Calculated properties

Q: What does DFT (r2SCAN) give for CrO(PO4) (P4/n)?
A: The density is 3.25 g/cm³, the energy above competing phases is 31 meV/atom and the cohesive energy is 5.08 eV/atom.

Q: What does DFT (r2SCAN) give for Li5Hf13N16 (P2/m)?
A: The density is 11.44 g/cm³, the energy above competing phases is 13 meV/atom, the cohesive energy is 6.65 eV/atom and the states at Fermi level is 0.09 per eV per atom.

Q: What does SCAN give for ScAl3C3 (Pnma)?
A: The density is 3.34 g/cm³.

Q: What does r2SCAN+rVV10 give for KBaPdTaO6 (Pnnm)?
A: The density is 7.05 g/cm³, the energy above competing phases is -6 meV/atom and the cohesive energy is 5.66 eV/atom.

Q: What does DFT (r2SCAN) give for K2MgAu9 (Pmm2)?
A: The density is 12.09 g/cm³, the energy above competing phases is 31 meV/atom, the cohesive energy is 3.15 eV/atom and the states at Fermi level is 0.26 per eV per atom.

Task: estimate the DFT (r2SCAN) result for monoclinic LaPO4.
Answer: density 5.03 g/cm³, energy above competing phases -179 meV/atom and cohesive energy 6.41 eV/atom
When LaPO4 (P21/c) is measured, the density is 5.08 g/cm³ (monazite, calculated from cell).

Q: What does DFT (r2SCAN) give for D024 TiPd3 (P63/mmc)?
A: The density is 10.33 g/cm³, the energy above competing phases is -83 meV/atom, the cohesive energy is 4.90 eV/atom and the states at Fermi level is 0.31 per eV per atom.

Q: What does r2SCAN+U give for NiCoO2 (R-3m)?
A: The density is 6.38 g/cm³, the energy above competing phases is 341 meV/atom and the states at Fermi level is 0.22 per eV per atom.

Q: What does r2SCAN+rVV10 give for Pb2La2O7 (Fd-3m)?
A: The density is 8.06 g/cm³, the energy above competing phases is -114 meV/atom and the cohesive energy is 5.50 eV/atom.

Q: What does DFT (r2SCAN) give for ordered Mg0.5Zn0.5Te0.75Se0.25 (P-4m2)?
A: The density is 4.55 g/cm³, the energy above competing phases is 18 meV/atom and the cohesive energy is 2.86 eV/atom.

Task: estimate the DFT (r2SCAN) result for YZr11N16 (Pm).
Answer: density 6.17 g/cm³, energy above competing phases 68 meV/atom, cohesive energy 6.86 eV/atom and states at Fermi level 0.23 per eV per atom

Q: What does DFT (r2SCAN) give for ZnBeF4 (I41/amd)?
A: The density is 4.21 g/cm³, the energy above competing phases is 50 meV/atom and the cohesive energy is 4.46 eV/atom.

Q: What does r2SCAN+rVV10 give for GdO (P63/mmc)?
A: The density is 9.81 g/cm³, the energy above competing phases is 14 meV/atom, the cohesive energy is 6.70 eV/atom and the states at Fermi level is 0.02 per eV per atom.

Q: What does DFT (r2SCAN) give for Y6AgBi2 (P-62m)?
A: The density is 6.67 g/cm³, the energy above competing phases is -1 meV/atom, the cohesive energy is 4.16 eV/atom and the states at Fermi level is 0.58 per eV per atom.

Q: What does DFT (PBEsol) give for TiInB (P-6m2)?
A: The density is 6.60 g/cm³, the energy above competing phases is 56 meV/atom and the states at Fermi level is 0.52 per eV per atom.

Task: estimate the r2SCAN+rVV10 result for HfVTe4 (P2/m).
Answer: density 7.27 g/cm³, energy above competing phases 66 meV/atom, cohesive energy 4.30 eV/atom and states at Fermi level 0.34 per eV per atom